First-principles data

At the RPBE on r2SCAN geometries level, tantalum interstitial in amorphous WN (relaxed from the largest voids, site-averaged) (remark: the same calculation in r2SCAN missed its lab check; a learned potential made the glass; other atoms move most in some hops; single hops understate the barrier to diffusion) shows an energy barrier of the most facile single hop of 1.38 eV and an E_sol(TS) of the lowest-barrier hop, ref. bulk Ta of 0.56 eV.

At the ωB97X-D3(BJ) level, gaseous LaO⁻ (singlet, anion of: lanthanum monoxide) (remark: the ion may have a lower form) shows a zero-point vibrational energy of 0.048 eV and a vibrational frequency (harmonic) of 773 cm^-1.

According to r2SCAN ΔSCF on r2SCAN+rVV10 geometries, a C atom (in C9H24HfN3; bonded to 3 H and N; one of 3 alike) of the adsorbed product of the step Hf(NEtMe)4 → Hf(NEtMe)3* + NEtMe* on bare wurtzite ZnO(10-10) (coverage 0.75 per nm²) (remark: its lab check passed, but had no case like this; the product may have lower forms) has a C 1s core ionization energy (relative to the vacuum level of the surface with no adsorbate, calibrated using one experimental peak) of 290.77 eV.

According to rev-vdW-DF2//r2SCAN+rVV10, the reaction C2H5S* → C2H4 + SH* at a full inhibitor layer of ethanethiol (bound by EtSH → C2H5S* + ½ H2; 6.1 per nm²) on bare (111) face of copper (supercell area of 1.48 nm²) (remark: r2SCAN+rVV10 missed its lab check on layers' densities and losses) has an activation barrier of 1.64 eV, an energy of reaction to the adsorbed products of 1.01 eV, a reaction energy to the separated products of 1.25 eV and an E_des of the gaseous product of 0.23 eV.

According to HSE06 on r2SCAN+rVV10 geometries, cubic rocksalt (B1) Al₀.₈₃Sc₀.₁₇N with 12.5% lutetium substitution on the cation sublattice (0 GPa, Al₃₄Sc₈Lu₆N₄₈ quasirandom supercell, single configuration) (remark: this method missed its lab check) has a theoretical bandgap energy (counting any defect levels) of 2.40 eV.

At the ωB97M-V//r2SCAN+rVV10 level, the reaction CF3COOH → O2CCF3* + H* (opening one of the surface's Si-O bonds) on methylated a-SiO₂ slab modeling SiOCH, bearing 2.8 Si-CH₃ groups and 1.4 OH groups per nm² (supercell area of 1.45 nm²) (remark: not checked against measurements; one patch of a glass that a learned potential made; the slab may have a lower form) shows a reaction energy with the products still adsorbed, referenced to the separated reactants of 0.14 eV.

According to RPBE//rev-vdW-DF2, the reaction Ti(N(CH3)2)2Cl2(g) + 3/2 Si2H6(g) → TiSi2(s) + 2 CH3NCH2(g) + SiCl2(g) + 11/2 H2(g) (remark: this method missed its lab check, putting depositions too far uphill) has a reaction energy without zero-point or thermal corrections of 3.77 eV, a reaction free energy at 200 °C with each gas at 1 bar of -0.20 eV, a reaction free energy at 300 °C with each gas at 1 bar of -0.91 eV and a reaction free energy at 400 °C with each gas at 1 bar of -1.63 eV.

According to RPBE//rev-vdW-DF2, an adlayer of C6H6 on Si-terminated hexagonal MoSi2(10-11) (1.78 nm² cell) (remark: not checked against measurements) has an E_ads per adsorbate at 3.9 nm⁻² (average, negative = bound) of 0.32 eV.